DFT results

Calculations on triclinic Y3CBr5 (P-1) with r²SCAN+rVV10 yield a mean electron effective mass of 1.80 electron masses.

Calculations on trigonal Y3SeBr7 (P3m1) with r²SCAN+rVV10 yield a mean electron effective mass of 1.40 electron masses.

Calculations on monoclinic Ba3As2S8 (P21/c) with r²SCAN+rVV10 yield a mean electron effective mass of 0.72 electron masses.

With r²SCAN+rVV10, we obtain for tetragonal Cs2Li2TiS4 (P42/mcm) a mean electron effective mass of 1.70 electron masses.

With r²SCAN+rVV10, we obtain for tetragonal CsRb2Mg2Cl7 (I4/mmm) a mean electron effective mass of 0.45 electron masses.

With r²SCAN, we obtain for monoclinic BaAuNpO6 (C2) a mean electron effective mass of 33.00 electron masses.

With r²SCAN, we obtain for triclinic K2Mo2O7 (P-1) a mean electron effective mass of 6.70 electron masses.

With r²SCAN, we obtain for trigonal Ba3ZrTi2O9 (P-3m1) a mean electron effective mass of 0.78 electron masses.

With r²SCAN+rVV10, we obtain for monoclinic RbNaSrBr4 (P21/m) a mean electron effective mass of 0.40 electron masses.

Calculations on orthorhombic SiNF (Pmn21) with r²SCAN+rVV10 yield a mean electron effective mass of 0.60 electron masses.

Calculations on triclinic C14H16F2N2O3 (P-1) with r²SCAN+rVV10 yield a mean electron effective mass of 11.00 electron masses.

Calculations on orthorhombic AgTa3O8 (Ibam) with r²SCAN yield a mean electron effective mass of 1.10 electron masses.

With r²SCAN+U+rVV10, we obtain for monoclinic K3TlFe2Cl9 (Cm) a mean electron effective mass of 3.40 electron masses.

Calculations on monoclinic BaEuI2Br2 (P2/c) with r²SCAN+rVV10 yield a mean electron effective mass of 1.00 electron masses.

With r²SCAN+U, we obtain for orthorhombic CaFe4O6 (Cmcm) a mean electron effective mass of 13.00 electron masses.

Calculations on triclinic Ra2Po3 (P-1) with r²SCAN+rVV10 yield a mean electron effective mass of 0.17 electron masses.

Calculations on triclinic C18H22N8O2S2 (P-1) with r²SCAN+rVV10 yield a mean electron effective mass of 3.00 electron masses.

With r²SCAN+rVV10, we obtain for monoclinic C27H18Br2 (C2) a mean electron effective mass of 7.80 electron masses.

With r²SCAN+rVV10, we obtain for orthorhombic Ca11AlSb9 (Iba2) a mean electron effective mass of 1.30 electron masses.

Calculations on tetragonal Ce2ThO6 (I4/mmm) with r²SCAN yield a mean electron effective mass of 16.00 electron masses.

Calculations on rhombohedral NdPaO4 (R-3m) with r²SCAN yield a mean electron effective mass of 3.20 electron masses.

Calculations on BaDy2CoO5 (Immm) with r²SCAN+U yield a mean electron effective mass of 0.77 electron masses.

With r²SCAN+rVV10, we obtain for triclinic C15H17Cl2NO2 (P-1) a mean electron effective mass of 31.00 electron masses.

With r²SCAN+rVV10, we obtain for Cs3Bi3SnS8 (R-3m) a mean electron effective mass of 0.52 electron masses.